Calculated properties

| Crystal | Symmetry | Case | Functional | Remark | Isotropic ⁶⁹Ga hyperfine coupling a [MHz] | Axial ⁶⁹Ga hyperfine coupling b (A∥ = a + 2b) [MHz] |
|---|---|---|---|---|---|---|
| monoclinic Ga₂O₃ | - | K replacing Ga, charge +2, spin 2, on the Ga site with 4 O at a mean 1.84 Å, about C1 symmetry, nucleus: Ga with 6 O at 1.87 to 2.10 Å, 5.26 Å from the atom with the most spin | r2SCAN on HSE06 geometries | a lower, rearranged state exists; the ground state is unsure; the isotropic part lacks core polarization; in a test radical the isotropic part was over 25% off the all-electron value | -27.0 | 0.21 |
| wurtzite GaN | P6₃mc, hexagonal | complex of Cd replacing Ga and Al replacing Ga, charge 0, spin 1/2, about Cs symmetry, nucleus: Ga with 4 N at 1.94 to 1.95 Å, 3.52 Å from the atom with the most spin | PBEsol on HSE06 geometries | the isotropic part lacks core polarization | -14.2 | 0.56 |
| zinc-blende GaAs | F-43m | Te on As's site next to a vacancy of Ga, charge 0, spin 1, about C3v symmetry, nucleus: Ga with 4 As at 2.45 to 2.46 Å, 4.82 Å from the atom with the most spin, mean of 6 alike | HSE06 | the ground state is unsure; probably depends on the cell's size; the isotropic part lacks core polarization | -5.87 | 0.13 |